Computed values

Task: estimate the r2SCAN shifted to the HSE06 gap+SOC result for RbPb2BiCl8 [#10].
Answer: RI (long-wavelength limit) 2.01, clamped-ion dielectric permittivity ε(∞) 4.03, real refractive index (589 nm) 2.12, optical anisotropy Δn in the long-wavelength limit 0.085, double refraction for 589 nm light 0.109 and Vd 10

Task: estimate the r2SCAN shifted to the HSE06 gap result for Li3HoEr2Se6 [#12].
Answer: RI (long-wavelength limit) 2.46, clamped-ion dielectric permittivity ε(∞) 6.06, real refractive index (589 nm) 2.62, optical anisotropy Δn in the long-wavelength limit 0.109, double refraction for 589 nm light 0.149 and photon energy at which the direct absorption coefficient reaches 1 μm⁻¹ 3.60 eV

Q: What does r2SCAN+U shifted to the HSE06 gap give for CoPO4 [#63]?
A: The RI (long-wavelength limit) is 2.08, the clamped-ion dielectric permittivity ε(∞) is 4.31, the real refractive index (589 nm) is 2.28, the optical anisotropy Δn in the long-wavelength limit is 0.404, the double refraction for 589 nm light is 0.614 and the photon energy at which the direct absorption coefficient reaches 1 μm⁻¹ is 2.78 eV.

Q: What does r2SCAN+rVV10 shifted to the HSE06 gap give for TlHg2InBr4 [#1]?
A: The RI (long-wavelength limit) is 2.31, the clamped-ion dielectric permittivity ε(∞) is 5.36, the real refractive index (589 nm) is 2.60, the optical anisotropy Δn in the long-wavelength limit is 0.221, the double refraction for 589 nm light is 0.477 and the photon energy at which the direct absorption coefficient reaches 1 μm⁻¹ is 2.35 eV.

Task: estimate the r2SCAN shifted to the HSE06 gap result for strontianite (SrCO3).
Answer: RI (long-wavelength limit) 1.63, clamped-ion dielectric permittivity ε(∞) 2.67, real refractive index (589 nm) 1.65, optical anisotropy Δn in the long-wavelength limit 0.157, double refraction for 589 nm light 0.165 and Vd 70
As measured, it has a refractive index of 1.61 (at 589 nm) and a size of the birefringence of 0.148 (strontianite, at 589 nm).

Q: What does r2SCAN shifted to the HSE06 gap give for CaAg2O4 [#88]?
A: The RI (long-wavelength limit) is 2.58, the clamped-ion dielectric permittivity ε(∞) is 6.64, the real refractive index (589 nm) is 2.83, the optical anisotropy Δn in the long-wavelength limit is 0.340, the double refraction for 589 nm light is 0.411 and the photon energy at which the direct absorption coefficient reaches 1 μm⁻¹ is 2.72 eV.

Task: estimate the r2SCAN shifted to the HSE06 gap result for Ag3SF [#12].
Answer: RI (long-wavelength limit) 2.94, clamped-ion dielectric permittivity ε(∞) 8.67, real refractive index (589 nm) 3.01, optical anisotropy Δn in the long-wavelength limit 0.651, double refraction for 589 nm light 0.375 and photon energy at which the direct absorption coefficient reaches 1 μm⁻¹ 0.67 eV

Q: What does r2SCAN shifted to the HSE06 gap give for CuPdSbS3 [P212121]?
A: The RI (long-wavelength limit) is 3.68, the clamped-ion dielectric permittivity ε(∞) is 13.6, the real refractive index (589 nm) is 4.40, the optical anisotropy Δn in the long-wavelength limit is 0.488, the double refraction for 589 nm light is 1.317 and the photon energy at which the direct absorption coefficient reaches 1 μm⁻¹ is 1.54 eV.

Q: What does r2SCAN shifted to the HSE06 gap give for LiTaAs2O6 [#5]?
A: The RI (long-wavelength limit) is 1.95, the clamped-ion dielectric permittivity ε(∞) is 3.82, the real refractive index (589 nm) is 2.00, the optical anisotropy Δn in the long-wavelength limit is 0.168, the double refraction for 589 nm light is 0.187 and the Vd is 30.

Q: What does r2SCAN shifted to the HSE06 gap give for Ag3Mg2USe6 [C2/m]?
A: The RI (long-wavelength limit) is 3.03, the clamped-ion dielectric permittivity ε(∞) is 9.15, the real refractive index (589 nm) is 3.53, the optical anisotropy Δn in the long-wavelength limit is 0.064, the double refraction for 589 nm light is 0.302 and the photon energy at which the direct absorption coefficient reaches 1 μm⁻¹ is 1.61 eV.

Task: estimate the r2SCAN shifted to the HSE06 gap result for Cu2CdSiTeSe3 [#8].
Answer: RI (long-wavelength limit) 2.84, clamped-ion dielectric permittivity ε(∞) 8.08, real refractive index (589 nm) 3.17, optical anisotropy Δn in the long-wavelength limit 0.090, double refraction for 589 nm light 0.119 and photon energy at which the direct absorption coefficient reaches 1 μm⁻¹ 1.44 eV

Task: estimate the r2SCAN+U shifted to the HSE06 gap result for Ca2LaMoO6 [#14].
Answer: RI (long-wavelength limit) 2.16, clamped-ion dielectric permittivity ε(∞) 4.68, real refractive index (589 nm) 2.04, optical anisotropy Δn in the long-wavelength limit 0.090, double refraction for 589 nm light 0.340 and photon energy at which the direct absorption coefficient reaches 1 μm⁻¹ 1.91 eV

Q: What does r2SCAN shifted to the HSE06 gap give for Ag3TaS4 [Pmn21]?
A: The RI (long-wavelength limit) is 2.62, the clamped-ion dielectric permittivity ε(∞) is 6.85, the real refractive index (589 nm) is 2.92, the optical anisotropy Δn in the long-wavelength limit is 0.088, the double refraction for 589 nm light is 0.127 and the photon energy at which the direct absorption coefficient reaches 1 μm⁻¹ is 2.81 eV.

Task: estimate the r2SCAN shifted to the HSE06 gap result for DyP5 [P21/m].
Answer: RI (long-wavelength limit) 3.31, clamped-ion dielectric permittivity ε(∞) 11.0, real refractive index (589 nm) 3.73, optical anisotropy Δn in the long-wavelength limit 0.146, double refraction for 589 nm light 0.434 and photon energy at which the direct absorption coefficient reaches 1 μm⁻¹ 1.38 eV

Q: What does r2SCAN+rVV10 shifted to the HSE06 gap give for RbKHgO [#44]?
A: The RI (long-wavelength limit) is 2.21, the clamped-ion dielectric permittivity ε(∞) is 4.89, the real refractive index (589 nm) is 2.00, the optical anisotropy Δn in the long-wavelength limit is 0.298, the double refraction for 589 nm light is 1.194 and the photon energy at which the direct absorption coefficient reaches 1 μm⁻¹ is 1.76 eV.

Task: estimate the r2SCAN shifted to the HSE06 gap result for KCaP3O9 [#188].
Answer: RI (long-wavelength limit) 1.52, clamped-ion dielectric permittivity ε(∞) 2.32, real refractive index (589 nm) 1.53, optical anisotropy Δn in the long-wavelength limit 0.025, double refraction for 589 nm light 0.027 and Vd 82

Task: estimate the r2SCAN shifted to the HSE06 gap result for Ba2NF [#164].
Answer: RI (long-wavelength limit) 2.30, clamped-ion dielectric permittivity ε(∞) 5.31, real refractive index (589 nm) 2.50, optical anisotropy Δn in the long-wavelength limit 0.095, double refraction for 589 nm light 0.119 and photon energy at which the direct absorption coefficient reaches 1 μm⁻¹ 2.64 eV

Task: estimate the r2SCAN shifted to the HSE06 gap result for K2HgF6 [P-3m1].
Answer: RI (long-wavelength limit) 1.83, clamped-ion dielectric permittivity ε(∞) 3.33, real refractive index (589 nm) 2.02, optical anisotropy Δn in the long-wavelength limit 0.212, double refraction for 589 nm light 0.409 and photon energy at which the direct absorption coefficient reaches 1 μm⁻¹ 2.47 eV

Task: estimate the r2SCAN+U shifted to the HSE06 gap result for ahlfeldite (NiSeO3·2H2O).
Answer: RI (long-wavelength limit) 1.74, clamped-ion dielectric permittivity ε(∞) 3.04, real refractive index (589 nm) 1.77, optical anisotropy Δn in the long-wavelength limit 0.080, double refraction for 589 nm light 0.086 and Vd 43
In the lab, NiSeO3·2H2O (P21/c) shows a refractive index of 1.744 (ahlfeldite, at 589 nm, single value).

Task: estimate the r2SCAN shifted to the HSE06 gap result for NaScS2 [#166].
Answer: RI (long-wavelength limit) 2.31, clamped-ion dielectric permittivity ε(∞) 5.33, real refractive index (589 nm) 2.44, optical anisotropy Δn in the long-wavelength limit 0.160, double refraction for 589 nm light 0.210 and Vd 13

Task: estimate the r2SCAN+U shifted to the HSE06 gap result for Zn2MnSbO6 [P1].
Answer: RI (long-wavelength limit) 2.08, clamped-ion dielectric permittivity ε(∞) 4.31, real refractive index (589 nm) 2.15, optical anisotropy Δn in the long-wavelength limit 0.165, double refraction for 589 nm light 0.205 and Vd 19

Task: estimate the r2SCAN+rVV10 shifted to the HSE06 gap result for K2Cu2HgCl6 [#12].
Answer: RI (long-wavelength limit) 1.99, clamped-ion dielectric permittivity ε(∞) 3.94, real refractive index (589 nm) 2.30, optical anisotropy Δn in the long-wavelength limit 0.105, double refraction for 589 nm light 0.302 and photon energy at which the direct absorption coefficient reaches 1 μm⁻¹ 1.96 eV

Q: What does r2SCAN+U shifted to the HSE06 gap give for ZnFeSi4O10 [#130]?
A: The RI (long-wavelength limit) is 1.66, the clamped-ion dielectric permittivity ε(∞) is 2.74, the real refractive index (589 nm) is 1.67, the optical anisotropy Δn in the long-wavelength limit is 0.005, the double refraction for 589 nm light is 0.005 and the Vd is 54.

Task: estimate the r2SCAN+rVV10 shifted to the HSE06 gap result for Ag2ICl [#122].
Answer: RI (long-wavelength limit) 2.04, clamped-ion dielectric permittivity ε(∞) 4.15, real refractive index (589 nm) 2.14, optical anisotropy Δn in the long-wavelength limit 0.035, double refraction for 589 nm light 0.038 and photon energy at which the direct absorption coefficient reaches 1 μm⁻¹ 2.56 eV

Q: What does r2SCAN+rVV10 shifted to the HSE06 gap give for OsBr6Cl2 [#14]?
A: The RI (long-wavelength limit) is 2.65, the clamped-ion dielectric permittivity ε(∞) is 7.03, the real refractive index (589 nm) is 2.73, the optical anisotropy Δn in the long-wavelength limit is 1.298, the double refraction for 589 nm light is 1.200 and the photon energy at which the direct absorption coefficient reaches 1 μm⁻¹ is 1.45 eV.

Q: What does r2SCAN+rVV10 shifted to the HSE06 gap give for CoSc6Br10 [#2]?
A: The RI (long-wavelength limit) is 2.50, the clamped-ion dielectric permittivity ε(∞) is 6.26, the real refractive index (589 nm) is 2.68, the optical anisotropy Δn in the long-wavelength limit is 0.085, the double refraction for 589 nm light is 0.314 and the photon energy at which the direct absorption coefficient reaches 1 μm⁻¹ is 1.01 eV.

Q: What does r2SCAN+rVV10 shifted to the HSE06 gap give for C30H20Cd3N14S12 [#2]?
A: The RI (long-wavelength limit) is 1.92, the clamped-ion dielectric permittivity ε(∞) is 3.68, the real refractive index (589 nm) is 1.99, the optical anisotropy Δn in the long-wavelength limit is 0.252, the double refraction for 589 nm light is 0.278 and the Vd is 16.

Task: estimate the r2SCAN shifted to the HSE06 gap result for RhAsO4 [#109].
Answer: RI (long-wavelength limit) 2.49, clamped-ion dielectric permittivity ε(∞) 6.22, real refractive index (589 nm) 2.69, optical anisotropy Δn in the long-wavelength limit 0.260, double refraction for 589 nm light 0.252 and photon energy at which the direct absorption coefficient reaches 1 μm⁻¹ 2.54 eV

Task: estimate the r2SCAN+rVV10 shifted to the HSE06 gap result for C10H18O3 [P-1].
Answer: RI (long-wavelength limit) 1.58, clamped-ion dielectric permittivity ε(∞) 2.51, real refractive index (589 nm) 1.60, optical anisotropy Δn in the long-wavelength limit 0.052, double refraction for 589 nm light 0.055 and Vd 71

Q: What does r2SCAN+U shifted to the HSE06 gap give for Li2MnV(PO4)2F2 [#2]?
A: The RI (long-wavelength limit) is 1.76, the clamped-ion dielectric permittivity ε(∞) is 3.08, the real refractive index (589 nm) is 1.87, the optical anisotropy Δn in the long-wavelength limit is 0.266, the double refraction for 589 nm light is 0.496 and the photon energy at which the direct absorption coefficient reaches 1 μm⁻¹ is 2.55 eV.

Task: estimate the r2SCAN+U shifted to the HSE06 gap result for Mn5OF11 [#1].
Answer: RI (long-wavelength limit) 1.92, clamped-ion dielectric permittivity ε(∞) 3.70, real refractive index (589 nm) 2.00, optical anisotropy Δn in the long-wavelength limit 0.348, double refraction for 589 nm light 1.086 and photon energy at which the direct absorption coefficient reaches 1 μm⁻¹ 1.61 eV

Q: What does r2SCAN+rVV10 shifted to the HSE06 gap give for K4Ac3PuS8 [#166]?
A: The RI (long-wavelength limit) is 2.00, the clamped-ion dielectric permittivity ε(∞) is 4.00, the real refractive index (589 nm) is 2.06, the optical anisotropy Δn in the long-wavelength limit is 0.103, the double refraction for 589 nm light is 0.121 and the Vd is 24.